Simulation summary

HfSnO₄ [P2/c] / DFT (r2SCAN) / formation energy -2.81 eV per atom
Bi₆VO₁₂ (145̄0) [R3̄] / DFT (r2SCAN) (remark: perhaps lowered by a distortion) / surface energy 0.23 J/m²
K₃ScF₆ [C2/c], NM calculation / r²SCAN+rVV10 / density 2.87 g/cm³ / cohesive energy 4.84 eV/atom
Ni4MnRe2As4TeO26 [P-1], (001) surface / HSE06, as a correction to r²SCAN+U+rVV10 / ionisation energy by HSE06 9.90 eV / electron affinity by HSE06 at the most stable face 6.11 eV
Zr₁₆Nb₃N₁₉ [R3̄] / DFT (r2SCAN) / bulk modulus 267 GPa
YThBe₂Si₂ [P3̄m1] / DFT (r2SCAN) / bulk modulus 106 GPa
Li₁₂Ag₁₂Cu₁₀Se₃I₃₂ [P3] / r²SCAN+rVV10 / formation energy -0.57 eV per atom
Ba₃Al₁₂S₂₀ [Pmn2₁] / DFT (r2SCAN) / formation energy -1.48 eV per atom
AcI₃ (102) [P2₁/m] / r²SCAN+rVV10 / surface energy 0.17 J/m²
Ag3NiF6 [P21/c], element: Ag / r²SCAN+U+V / mean U by linear response in r2SCAN 5.19 eV / mean V to the ligands by linear response in r2SCAN 0.90 eV
Ba3TiIr2O9 [P63/mmc] / DFT (r2SCAN) / net magnetic moment 0.13 μB per atom
ScRhTe [F4̄3m] / G0W0 from r²SCAN / calculated band gap by G0W0 0.79 eV
BaLa₃Ga₄ [Pmmn] / r²SCAN+rVV10 / net magnetic moment 0.02 μB per atom
CuMg₄O₅ (110) [C2/m] / r²SCAN+U (remark: may be polar) / surface energy 1.27 J/m²
LiBe2GaSe4 [I-4], (110) surface / DFT (r2SCAN) / surface energy 0.73 J/m²
Sn₃GeSe₄ [Pmc2₁] / hybrid DFT (HSE06) / calculated band gap 1.15 eV
MoB2 [C2/m] / DFT (r2SCAN) / formation energy -0.19 eV per atom [experimental value: MoB2 (phase not stated): formation enthalpy = -23 kcal/mol (298 K)]
Cs3Pt2 [R-3] / r²SCAN+rVV10 / volume 39.3 Å³ per atom
K3Yb2(PO4)3 [Ia-3d] / DFT (r2SCAN) (remark: the magnetic order is undecided) / largest atomic moment 0.90 μB / magnetisation 0.00 T / lead of parallel spins over the best other order -1 meV per magnetic atom
Pd₃Te₂ [Ibam], NM calculation / DFT (r2SCAN) / calculated band gap 0.00 eV
H₂SiCO [Pnma] / r²SCAN+rVV10 / bulk modulus 29 GPa
RbDySe₂ [R3̄m] / the study of doping limits (r²SCAN+rVV10, against HSE06's band edges) / p-type doping limit above the valence-band top -0.45 eV / n-type doping limit below the conduction-band bottom -0.94 eV
Cs16Ag8In7BrCl48 [I4/mmm] / HSEsol / density 4.08 g/cm³ / energy above competing phases 18 meV/atom
V₂O₅ (210) [P4mm] / DFT (r2SCAN) / surface energy 0.61 J/m²